DFT results

Sc3Pd4Ge4 in Immm by r2SCAN → DOS at E$_F$ 0.55 per eV per atom
La$_2$S$_6$Ta in P2$_1$/c by r2SCAN → DOS at E$_F$ 0.48 per eV per atom
FrOs2O6 in Fd-3m by r2SCAN → DOS at E$_F$ 0.27 per eV per atom
Ca$_6$IrSr$_2$ in Fm$\bar{3}$m by r2SCAN → DOS at E$_F$ 0.82 per eV per atom
Au$_2$CuIn$_3$La$_3$ in P$\bar{6}$2m by r2SCAN → DOS at E$_F$ 0.48 per eV per atom
PtTe in Cmcm by r2SCAN → DOS at E$_F$ 0.38 per eV per atom
BLaPdPt$_3$ in P6/mmm by r2SCAN → DOS at E$_F$ 0.32 per eV per atom
CaNi$_9$Zn$_2$ in P4/mbm by r2SCAN → DOS at E$_F$ 0.60 per eV per atom
Au$_2$PdPt in R3m by r2SCAN → DOS at E$_F$ 0.51 per eV per atom
P$_2$Sc$_2$Zr in P4/mbm by r2SCAN → DOS at E$_F$ 0.60 per eV per atom
NdVGe3 in P63/mmc by r2SCAN → DOS at E$_F$ 0.15 per eV per atom
As$_2$PSY$_4$ in P2/m by r2SCAN → DOS at E$_F$ 0.20 per eV per atom
Ba2In2Sb2P in P-1 by r²SCAN+rVV10 → DOS at E$_F$ 0.22 per eV per atom
Mg3Ga12Al in P4/mmm by r2SCAN → DOS at E$_F$ 0.32 per eV per atom
CuLa$_2$ in I4/mmm by r2SCAN → DOS at E$_F$ 0.98 per eV per atom
C$_3$CuTi$_4$ in P6$_3$/mmc by r2SCAN → DOS at E$_F$ 0.47 per eV per atom
Hf$_3$Ru$_2$ in P4/mmm by r2SCAN → DOS at E$_F$ 0.47 per eV per atom
S$_4$SiY$_6$ in Cmcm by r2SCAN → DOS at E$_F$ 0.56 per eV per atom
RbSnGeTe3 in Cmcm by r²SCAN+rVV10 → DOS at E$_F$ 0.17 per eV per atom
AuNbS$_2$ in P6$_3$/mmc by r2SCAN → DOS at E$_F$ 0.042 per eV per atom
S$_4$Se$_2$TaV$_2$ in P3m1 by r²SCAN+rVV10 → DOS at E$_F$ 0.20 per eV per atom
AlLiPt$_2$ in I4/mmm by r2SCAN → DOS at E$_F$ 0.17 per eV per atom
Ga$_4$Ni$_2$Y$_3$ in C2/m by r2SCAN → DOS at E$_F$ 0.44 per eV per atom
InPdPu in P6$_3$/mmc by r2SCAN → DOS at E$_F$ 0.82 per eV per atom